First-principles data

vanadium trialuminide (I4/mmm), D0_22 structure, 0.2 at.% excess Al by PBEsol + dilute-defect thermodynamics (remark: the same calculation in r2SCAN missed its lab check on diffusion in compounds; a lower path may exist) -> effective activation energy of Al interstitial diffusion along the c axis at 300 °C (formation + migration) 5.56 eV, effective activation energy of V interstitial diffusion along the c axis at 300 °C (formation + migration) 8.13 eV
Al₅Mo (R-3c), 0.2 at.% Mo-rich by PBEsol + dilute-defect thermodynamics (remark: the same calculation in r2SCAN missed its lab check on diffusion in compounds; a lower path may exist) -> effective activation energy of Al interstitial diffusion along the c axis at 300 °C (formation + migration) 5.25 eV, effective activation energy of Mo interstitial diffusion along the c axis at 300 °C (formation + migration) 5.28 eV